DFT results

α-cristobalite SiO2(101) with 4.9 single silanols per nm², reaction Zn-O-H* + Sn(NMe2)4 → Zn-O-Sn(NMe2)3* + HNMe2 (next cycle's ligand exchange; following O-H* + ZnMe2 → O-ZnMe* + CH4 and then O-ZnMe* + H2O → O-Zn(OH)* + CH4; the grafted Zn is bonded to one O and one OH of the surface), 1.63 nm² cell; transition-state theory on HSE06-D3(BJ)//r²SCAN+rVV10 (remark: r2SCAN+rVV10 missed its lab check on barriers; the barrier may be largely the molecule's release from another site; the products lie above the transition state); log10 of the rate constant of crossing the barrier in s⁻¹ (from the adsorbed state, 100 °C) 7.6; log10 of the rate constant of crossing the barrier in s⁻¹ (from the adsorbed state, 200 °C) 8.6; log10 of the rate constant of crossing the barrier in s⁻¹ (from the adsorbed state, 300 °C) 9.2; log10 of the rate constant of crossing the barrier in s⁻¹ (from the adsorbed state, 400 °C) 9.7